DFT results

transition-state theory on rev-vdW-DF2//r²SCAN+rVV10 gives tetrakis(dimethylamido)hafnium adsorbed on a full inhibitor layer of pyrrole (bound by pyrrole → C4H4N* + ½ H2; 4.7 per nm²), less one molecule per cell, on clean (110) surface of tungsten (1.48 nm² supercell, gas pressure 10 Pa) (remark: not checked against measurements; with estimated vibrations) a log10 of the equilibrium fractional coverage by the intact molecule at 250 °C, ignoring reactions of -6.8.